Crystal	Space group	Case	Method	Remark	Result
orthorhombic Ti₃BO	Pnma	-	DFT (r2SCAN)	the magnetic order is undecided	magnetic moment per atom 0.10 μ_B/atom
Cs2SnGeCl6	R3m	-	HSEsol	-	volume per atom 32.8 Å^3/atom
hexagonal Y₂BiCl	P6₃/mmc	-	DFT (r2SCAN)	-	formation energy -1.20 eV atom⁻¹
tetragonal Ni₅SiB₂	I4/mcm	-	DFT (r2SCAN)	-	volumetric mass density 7.65 g cm⁻³; cohesive energy of the solid 5.40 eV atom⁻¹; electronic density of states at the Fermi level N(E_F) 0.449 per eV per atom
orthorhombic FeScSe₃	Cmme	-	r2SCAN+rVV10	-	highest magnetic moment on any atom 3.23 μB; magnetization 0.00 T; energy advantage of parallel spin alignment over the best alternative arrangement -413.8 meV per magnetic atom
tetragonal SrSc₂SiO₆	P4/nmm	-	DFT (r2SCAN)	-	magnetic moment per atom 0.00 μ_B/atom
monoclinic K₃CuSb₂	P2₁/c	-	hybrid DFT (HSE06)	-	calculated E_g^dir 1.20 eV; calculated E_g (with SOC) 1.13 eV
U2Ir3Zn	P63/mmc	(10-10) surface	DFT (r2SCAN)	-	surface energy 1.92 J/m2
hexagonal MnGe (202̄1) surface	P6₃/mmc	-	DFT (r2SCAN)	-	surface energy 1.35 J/m2
rhombohedral CdSnMo₂O₆	R3	-	r2SCAN+U	-	magnetic moment per atom 0.00 μ_B/atom
monoclinic Ga₂TaO₃	P2	-	DFT (r2SCAN)	-	magnetic moment per atom 0.00 μ_B/atom
tetragonal CoTa₂O₇	I4̄m2	-	DFT (r2SCAN)	-	formation energy -2.36 eV atom⁻¹
monoclinic RuTaO₅	P2/m	-	r2SCAN+rVV10	-	volumetric mass density 6.53 g cm⁻³; formation energy with respect to competing phases 117 meV per atom; cohesive energy of the solid 6.17 eV atom⁻¹
Al4SiC2	Pm	-	DFT (r2SCAN)	-	volume per atom 13.2 Å^3/atom
FeCo4Al3	P4/mmm	-	DFT (r2SCAN)	-	volume per atom 11.4 Å^3/atom
tetragonal ScZr₂Nb₂Mn₄Fe₄Al₂	I4̄	-	DFT (r2SCAN)	the magnetic order is undecided	highest magnetic moment on any atom 3.04 μB; magnetization 0.03 T; Fermi-level spin polarization magnitude 2 %; energy advantage of parallel spin alignment over the best alternative arrangement -10.7 meV per magnetic atom
Y2BiO5	Immm	-	r2SCAN+rVV10	-	formation energy -2.71 eV atom⁻¹
tetragonal SrTiC	P4/nmm	-	DFT (r2SCAN)	the magnetic order is undecided	highest magnetic moment on any atom 0.06 μB; magnetization 0.02 T; Fermi-level spin polarization magnitude 10 %
orthorhombic Mn₃As	Cmcm	-	r2SCAN+rVV10	-	volumetric mass density 6.87 g cm⁻³; cohesive energy of the solid 3.66 eV atom⁻¹; electronic density of states at the Fermi level N(E_F) 0.338 per eV per atom
orthorhombic Mg₇VO₈	Pmmm	-	r2SCAN+U	-	formation energy -2.93 eV atom⁻¹
Fe2GaCrO6	Cm	-	r2SCAN+U	-	bulk elastic modulus 172 GPa
triclinic LaSc₃InN₅	P1	-	DFT (r2SCAN)	-	volume per atom 14.5 Å^3/atom
triclinic SnRu₂Se₄	P1	-	r2SCAN+rVV10	-	volume per atom 19.4 Å^3/atom
orthorhombic ScAlSiO₅	Pnma	-	DFT (r2SCAN)	-	volumetric mass density 3.13 g cm⁻³; cohesive energy of the solid 6.66 eV atom⁻¹
W4Si3	I-43d	(100) surface	DFT (r2SCAN)	-	surface energy 2.05 J/m2
orthorhombic Ni₃VO₅	Pca2₁	-	r2SCAN+U	-	volumetric mass density 5.70 g cm⁻³; formation energy with respect to competing phases 23 meV per atom
SnIr2O7	C2/c	-	r2SCAN+rVV10	-	calculated bandgap 0.00 eV
cubic HfAuGa	F4̄3m	-	DFT (r2SCAN)	-	magnetic moment per atom 0.00 μ_B/atom
tetragonal VCr₃Al₂	P4mm	-	DFT (r2SCAN)	-	lowest optical phonon frequency at Γ 158 cm-1; highest zone-centre vibrational wavenumber excluding the longitudinal-optical (LO) shift 340 cm-1
In12P10S3	Cc	-	AMSET (on r2SCAN's bands)	-	electron drift mobility in the PV cell 854.7 cm2/V·s; μ_h in the photovoltaic cell 31.5 cm2/V·s
orthorhombic Fe₃CuAl₂	Amm2	-	DFT-PBEsol	-	magnetic moment per atom 0.90 μ_B/atom
orthorhombic InGa₂AlO₆	Pmma	-	DFT (r2SCAN)	-	magnetic moment per atom 0.00 μ_B/atom